First-principles data

Within DFT (r2SCAN), near-interfacial H_i defect in an a-Al₂O₃/a-In₃GaZn₂O₈ stack (distance to interface 2 = 0.2 Å, in a-Al₂O₃, CN(O) = 1 at q = +1, CN(Ga) = 1 at q = -1) (remark: one site in one model; one charge is only metastable; its depth differs with its charge; the same calculation in HSE06 missed its lab check) is found to have a +1/-1 CTL referenced to the VBM of amorphous In₃GaZn₂O₈ of 2.57 eV.